First-principles data

rhombohedral Sc4Ag2InAl(10-10) surface (R-3m, no. 166), t_film = 7.0 Å
functional: r2SCAN
density of states within about 0.2 eV of the Fermi level: 0.892 states/eV per atom